Calculations on a nearest-neighbor B_Ga–V_Ga pair in GaN (charge -2, spin 1/2, about C1 symmetry, nucleus: Ga with 4 N at 1.93 to 1.99 Å, 1.99 Å from the atom with the most spin) with PBEsol on HSE06 geometries yield a C_Q(⁶⁹Ga) of 15.0 MHz and a spin density integrated over the atom's Voronoi cell of -0.003 electrons. Calculations on F on O's site next to interstitial F in InGaZnO4 (space group P2/m) (Ga and Zn ordered in rows, charge +2, spin 1, on the O site with 2 Ga and 2 Zn at a mean 1.99 Å, about C1 symmetry, nucleus: Ga with 5 O at 1.87 to 2.07 Å, 1.94 Å from the atom with the most spin) with r2SCAN on HSE06 geometries (remark: the defect's images may have set the spin's place) yield a C_Q(⁶⁹Ga) of 16.3 MHz and a spin density integrated over the atom's Voronoi cell of -0.008 electrons.